First-principles data

* K3NbSe2Te2 (Fmm2): PET-OMat-S (machine-learned potential) lowest optical-branch frequency at the BZ center (negative for an imaginary mode) 41.22 cm-1
* ZrW2O8 (P-3m1): rVV10 lowest optical-branch frequency at the BZ center (negative for an imaginary mode) 27.49 cm-1